DFT results

According to r2SCAN+D4+SOC, tetragonal InZn2AgO4 [I-42m] (-1% uniaxial strain parallel to [110]) has an energy relative to the unstrained cell of 0.310 meV/atom and a uniaxial stress, positive in tension of -0.730 GPa. At the DFT (PBEsol) level, tetragonal MgRbH2F [P4/mmm] (ε = +2.25% along [110], all other strain components zero) shows an energy relative to the unstrained cell of 1.535 meV/atom and a uniaxial stress, positive in tension of 1.892 GPa. At the DFT (PBEsol) level, monoclinic ordered Ba0.5Sr0.5MoO4 [Pm] (under biaxial strain of -1.6% in the (100) plane) shows an energy relative to the unstrained cell of 1.213 meV/atom and a mean in-plane stress, positive in tension of -0.745 GPa. According to PET-OMat-S (machine-learned potential), monoclinic ordered LaP0.25As0.25Sb0.5 [P2/m] (-1% uniaxial strain parallel to [001]) has an energy relative to the unstrained cell of 0.636 meV/atom and a uniaxial stress, positive in tension of -0.654 GPa. At the r2SCAN meta-GGA level, monoclinic Al2Se3 [Cc] (under biaxial strain of +1% in the (001) plane) shows an energy relative to the unstrained cell of 1.001 meV/atom and a mean in-plane stress, positive in tension of 0.614 GPa. At the DFT-LDA level, CsO [Cmce] (+2.25% uniaxial strain along [010], other dimensions held) shows an energy relative to the unstrained cell of 1.537 meV/atom and a uniaxial stress, positive in tension of 1.088 GPa. At the r2SCAN meta-GGA level, SrCu2O2 [I41/amd] (-2% uniaxial strain along [001]) shows an energy relative to the unstrained cell of 2.610 meV/atom and a uniaxial stress, positive in tension of -2.867 GPa. At the DFT (PBEsol) level, monoclinic GaAl2InBAs5 [Cm] (under biaxial strain of +1% in the (001) plane) shows an energy relative to the unstrained cell of 1.666 meV/atom and a mean in-plane stress, positive in tension of 1.221 GPa. At the r2SCAN meta-GGA level, Al3P2As [I-4m2] (+1% biaxial strain in the (001) plane) shows an energy relative to the unstrained cell of 1.729 meV/atom and a mean in-plane stress, positive in tension of 1.295 GPa. According to DFT (PBEsol), monoclinic BiLaNa2S4 [P2/m] (ε = +1.5% along [100], all other strain components zero) has an energy relative to the unstrained cell of 0.947 meV/atom and a uniaxial stress, positive in tension of 0.822 GPa. At the r2SCAN meta-GGA level, Ag2InBS4 [I-4] (+1% biaxial strain in the (001) plane) shows an energy relative to the unstrained cell of 0.810 meV/atom and a mean in-plane stress, positive in tension of 0.636 GPa. According to DFT (PBEsol), B4 MgSe (+2.4% biaxial strain parallel to (10-10), zero out-of-plane strain) has an energy relative to the unstrained cell of 9.248 meV/atom and a mean in-plane stress, positive in tension of 2.307 GPa. According to AM05, InAl3PSb3 [R3m] (-3% uniaxial strain along [11-20]) has an energy relative to the unstrained cell of 6.695 meV/atom and a uniaxial stress, positive in tension of -2.535 GPa. At the DFT (PBEsol) level, KNa2Sb [Fm-3m] (-1.6% biaxial strain in the (001) plane) shows an energy relative to the unstrained cell of 1.877 meV/atom and a mean in-plane stress, positive in tension of -0.590 GPa. At the DFT (PBEsol) level, Mg2GeO4 [Fd-3m] (+2.4% uniaxial strain along [001]) shows an energy relative to the unstrained cell of 3.543 meV/atom and a uniaxial stress, positive in tension of 4.996 GPa. At the PET-OMAD-S (machine-learned potential) level, Sn4SSe3 [R-3m] (-3.6% uniaxial strain along [1-100], other dimensions held) shows an energy relative to the unstrained cell of 9.096 meV/atom and a uniaxial stress, positive in tension of -3.280 GPa. According to SevenNet-0 (machine-learned potential), PbSnSSe [R3m] (-2% biaxial strain in the (0001) plane) has an energy relative to the unstrained cell of 2.807 meV/atom and a mean in-plane stress, positive in tension of -0.790 GPa. According to PET-OMAD-S (machine-learned potential), monoclinic ordered Hg0.2Zn0.8Se0.2Te0.8 [Cm] (+1.5% biaxial strain parallel to (001), zero out-of-plane strain) has an energy relative to the unstrained cell of 4.113 meV/atom and a mean in-plane stress, positive in tension of 1.501 GPa. At the r2SCAN+D4 level, Ga2AsSb [Cm] (+1.5% uniaxial strain along [100]) shows an energy relative to the unstrained cell of 2.080 meV/atom and a uniaxial stress, positive in tension of 1.744 GPa. According to DFT (PBEsol), chalcopyrite CuBS2 (+1% uniaxial strain parallel to [110]) has an energy relative to the unstrained cell of 0.807 meV/atom and a uniaxial stress, positive in tension of 1.865 GPa. At the PET-OMAD-S+D3(BJ) (machine-learned potential) level, trigonal Zn2MgO3 [P3m1] (under biaxial strain of +2% in the (0001) plane) shows an energy relative to the unstrained cell of 6.928 meV/atom and a mean in-plane stress, positive in tension of 4.717 GPa. At the r2SCAN+D3(BJ) level, monoclinic AuS [C2/m] (under biaxial strain of -1.5% in the (100) plane) shows an energy relative to the unstrained cell of 2.551 meV/atom and a mean in-plane stress, positive in tension of -1.244 GPa. At the r2SCAN+rVV10 level, RaAlInTe4 [I222] (+2.4% uniaxial strain along [100], other dimensions held) shows an energy relative to the unstrained cell of 3.834 meV/atom and a uniaxial stress, positive in tension of 1.333 GPa. At the r2SCAN meta-GGA level, orthorhombic Al2NP [Pmc21] (under biaxial strain of -2% in the (010) plane) shows an energy relative to the unstrained cell of 9.650 meV/atom and a mean in-plane stress, positive in tension of -5.235 GPa. At the PBEsol+D3(BJ) level, tetragonal GaTlLi2Te4 [I-4] (ε = +2% along [001], all other strain components zero) shows an energy relative to the unstrained cell of 1.475 meV/atom and a uniaxial stress, positive in tension of 0.841 GPa. According to r2SCAN meta-GGA, Ag2O3 [Fdd2] (-3% biaxial strain in the (100) plane, other dimensions held) has an energy relative to the unstrained cell of 17.52 meV/atom and a mean in-plane stress, positive in tension of -8.046 GPa. At the PET-OMat-S (machine-learned potential) level, Sc2Co3Ga [R-3m] (+1% uniaxial strain along [1-100]) shows an energy relative to the unstrained cell of 0.577 meV/atom and a uniaxial stress, positive in tension of 1.322 GPa. At the PET-OMAD-S (machine-learned potential) level, SbAsN6 [R3] (+1.5% uniaxial strain along [11-20]) shows an energy relative to the unstrained cell of 0.539 meV/atom and a uniaxial stress, positive in tension of 1.095 GPa. At the PET-OMat-S (machine-learned potential) level, tetragonal Mg3BN3 [P4/mmm] (+1.2% uniaxial strain parallel to [110]) shows an energy relative to the unstrained cell of 0.533 meV/atom and a uniaxial stress, positive in tension of 1.312 GPa. At the GFN1-xTB (tight binding) level, orthorhombic Al4NAs3 [Amm2] (under biaxial strain of +1% in the (001) plane) (remark: doubtful: it relaxed to a cell whose proportions differ from the given one's by over 8%) shows an energy relative to the unstrained cell of 0.951 meV/atom and a mean in-plane stress, positive in tension of 0.830 GPa. At the DFT (PBEsol) level, B2PAs [P-4m2] (+1.5% biaxial strain in the (100) plane, other dimensions held) shows an energy relative to the unstrained cell of 7.022 meV/atom and a mean in-plane stress, positive in tension of 5.813 GPa. According to non-SCC DFTB (tight binding), orthorhombic SiO2 [C2221] (shear strain of +2.4% between the [100] and [010] directions) has an energy relative to the unstrained cell of 0.577 meV/atom and a shear stress of 0.556 GPa.